According to r²SCAN+rVV10, ZnSbCl7 (space group C2/m) has a density of 2.86 g/cm^3, a decomposition energy (negative if stable) of 22 meV per atom and a crystal binding energy relative to isolated atoms of 2.58 eV atom⁻¹.